First-principles data

- amorphous SiO2 with 4.1 OH per nm², reaction O-H* + MoO2Cl2 → O-MoO2Cl* + HCl at a full inhibitor layer of butylphosphonic acid (bound by BuPO3H2 + OH* → PC4H10O3* + H2O; 3.4 per nm²), less one molecule per cell,, 1.45 nm² cell, gas at 10 Pa: transition-state theory on HSE06-D3(BJ)//r2SCAN+rVV10 (remark: not checked against measurements; an unconfirmed saddle; one patch of a glass that a learned potential made; the separated products may be too high; the slab has a lower form; with estimated vibrations) log10 of the net turnover frequency in s⁻¹ at 250 °C, neglecting competing reactions 1.9, log10 of the net turnover frequency in s⁻¹ at 400 °C, neglecting competing reactions 1.5, log10 of the net turnover frequency in s⁻¹ at 550 °C, neglecting competing reactions 1.2